DFT-HSE06 predicts that orthorhombic MnPt5 (Cmmm, #65) has a net spin moment of 0.99 μ_B/atom.